DFT (PBEsol) predicts that MgB$_{2}$Se$_{4}$ [I4/m] has a minimum optical phonon frequency ω$_{min}$ at the Γ point (imaginary modes negative) of 65.71 cm-1, an average high-frequency dielectric constant of 6.987 and a static refractive index n(0) averaged over directions of 2.643.
MACE-MPA-0 (machine-learned potential) predicts that Ti7Ru [I4/mmm] has a minimum optical phonon frequency ω$_{min}$ at the Γ point (imaginary modes negative) of 84.59 cm-1.